{"compound": "CoSn2O6", "space_group": "P21212, no. 18", "method": "r2SCAN+U+rVV10", "volume [Å^3/atom]": 11.1}
{"compound": "In2SnTe", "space_group": "Pmma", "method": "r2SCAN", "volume [Å^3/atom]": 37.0}